At the DFT-r2SCAN level, CaIrSi3 in I4mm shows an average Bader volume of Ca of 12.9 Å³, an average Bader volume of Ir of 27.4 Å³ and an average Bader volume of Si of 15.4 Å³.
According to DFT-r2SCAN, Ag2Hf(BO3)2 in C2/m has an average Bader volume of Ag of 17.8 Å³, an average Bader volume of Hf of 9.7 Å³, an average Bader volume of B of 1.5 Å³ and an average Bader volume of O of 13.5 Å³.
According to DFT-r2SCAN, MgRhGa in P-6m2 has an average Bader volume of Mg of 5.6 Å³, an average Bader volume of Rh of 24.2 Å³ and an average Bader volume of Ga of 17.6 Å³.
According to DFT-r2SCAN, RbNa5Be8O11 in P-1 has an average Bader volume of Rb of 23.1 Å³, an average Bader volume of Na of 8.7 Å³, an average Bader volume of Be of 1.5 Å³ and an average Bader volume of O of 17.3 Å³.
According to r²SCAN+rVV10, RbHg2Br4 in P1 has an average Bader volume of Rb of 29.3 Å³, an average Bader volume of Hg of 26.2 Å³ and an average Bader volume of Br of 38.3 Å³.
According to r²SCAN+rVV10, La2MgZnTe5 in Cmc21 has an average Bader volume of La of 23.3 Å³, an average Bader volume of Mg of 6.7 Å³, an average Bader volume of Zn of 15.6 Å³ and an average Bader volume of Te of 39.9 Å³.
According to DFT-r2SCAN, CoNiPt2 in P4/mmm has an average Bader volume of Co of 9.8 Å³, an average Bader volume of Ni of 10.1 Å³ and an average Bader volume of Pt of 16.7 Å³.
According to DFT-r2SCAN, La2Au4ZnAl3 in P-4m2 has an average Bader volume of La of 22.4 Å³, an average Bader volume of Au of 30.2 Å³, an average Bader volume of Zn of 14.9 Å³ and an average Bader volume of Al of 9.2 Å³.